Calculated properties

BaTa5O8 (barium tantalum oxide) in P4/m, #83 by HSE06 => density of states within about 0.4 eV of the Fermi level 0.121 states/eV per atom